Calculated properties

Task: estimate the r2SCAN result for Cs3TeO4F [P-43m] (+1.5% biaxial strain in the (111) plane).
Answer: static dielectric constant ε$_0$ 7.6

Q: What does r2SCAN give for TiIr$_2$In [I4/mmm, no. 139]?
A: The calculated density is 14.48 g/cm^3, the ⟨d$_{NN}$⟩ is 2.753 Å, the a is 4.194 Å, the c lattice constant is 7.133 Å and the average Ti-site bond length (12 nearest neighbors) is 2.824 Å.

Task: estimate the r2SCAN result for MnCoNiZn [F$\bar{4}$3m, no. 216].
Answer: volume per atom 11.7 Å³/atom

Task: estimate the HISS result for Mn3SnAs [P-4m2].
Answer: theoretical electronic band gap 0.00 eV

Task: estimate the r2SCAN result for InGaSSe$_2$ [Cc, no. 9] (-1.5% (010) biaxial strain, out-of-plane dimension fixed).
Answer: strain energy E$_s$ 2.867 meV per atom and average in-plane stress (tensile positive) -1.201 GPa

Task: estimate the r2SCAN result for Y$_2$MgAl [P4/mmm, no. 123] (fixed Y$_2$ZnAl cell).
Answer: ⟨d$_{NN}$⟩ 3.083 Å and average Mg-site bond length (8 nearest neighbors) 3.151 Å

Task: estimate the r²SCAN+rVV10 result for BaMgZn [P4/nmm, no. 129].
Answer: formation energy per atom -0.14 eV/atom

Q: What does PBEsol give for Zr$_2$TaC$_3$ [P$\bar{3}$m1, no. 164] (remark: without LO-TO splitting)?
A: The highest optical phonon frequency at Γ is 643 cm^-1.

Q: What does rev-vdW-DF2 give for Rb3TaSe2Po2 [Fmm2]?
A: The formation energy per atom is -0.83 eV/atom.

Q: What does rSCAN give for Ba3Y4O9 [R3] (remark: doubtful: it includes the strain energy of another functional's geometry)?
A: The formation energy per atom is -3.54 eV/atom.

Task: estimate the PBEsol result for Mn$_4$Pt$_3$Ni [P4/mmm, no. 123].
Answer: polycrystalline transverse sound velocity 2.365 km/s and Debye temperature from elastic wave velocities 328.9 K

Task: estimate the DD-r²SCANH result for K$_2$TeBr$_4$I$_2$ [I4/m, no. 87].
Answer: theoretical electronic band gap 3.24 eV

Task: estimate the HISS+SOC result for Y$_3$Si$_2$N$_3$O$_4$ [I$\bar{4}$m2, no. 119].
Answer: theoretical minimum direct band gap 4.275 eV

Task: estimate the HSE06 result for ordered Mo$_{0.375}$W$_{0.625}$ [Cmmm, no. 65].
Answer: density of states within about 0.2 eV of the Fermi energy 0.375 states/eV per atom

Task: estimate the HSE06 result for Nb$_2$FePtSn$_2$ [I$\bar{4}$2d, no. 122] (-1.5% biaxial strain parallel to (100)).
Answer: lowest optical phonon frequency at Γ (imaginary shown as negative) 99.55 cm^-1

Task: estimate the HSE12 result for RbVCl$_6$ [F$\bar{4}$3m, no. 216].
Answer: theoretical electronic band gap 2.46 eV